{"formula": "normal spinel magnesium aluminum oxide", "case": "Br_O center", "xc": "DFT (r2SCAN)", "shortest Br–Al bond length, q = +2 [angstrom]": 2.43, "magnitude of the Br displacement from its lattice site for defect charge +2 [angstrom]": 0.60}